Li4FeO(PO4)2 [C2/m] by r²SCAN+U => average atomic basin volume of lithium from Bader analysis 3.2 Å^3, average atomic basin volume of iron from Bader analysis 6.7 Å^3, average atomic basin volume of phosphorus from Bader analysis 2.9 Å^3, average atomic basin volume of oxygen from Bader analysis 15.4 Å^3
Mn2WGe [I4/mmm] by r²SCAN => average atomic basin volume of manganese from Bader analysis 11.7 Å^3, average atomic basin volume of tungsten from Bader analysis 17.2 Å^3, average atomic basin volume of germanium from Bader analysis 16.1 Å^3
CoPt [P4/nmm] by r²SCAN => average atomic basin volume of cobalt from Bader analysis 10.3 Å^3, average atomic basin volume of platinum from Bader analysis 16.1 Å^3
BaEuAu2 [Pmn21] by r²SCAN => average atomic basin volume of barium from Bader analysis 29.1 Å^3, average atomic basin volume of europium from Bader analysis 22.6 Å^3, average atomic basin volume of gold from Bader analysis 34.5 Å^3